DFT results

When SbO2F [Pnma] is calculated with DFT (PBEsol), the calculated density is 5.17 g/cm³. We ran r2SCAN+rVV10 on Sn3S13 [P21/m] and found that its calculated density is 3.24 g/cm³, its formation energy ΔE_cp relative to the most competing phases is 26 meV/atom and its atomisation energy per atom is 3.42 eV atom⁻¹.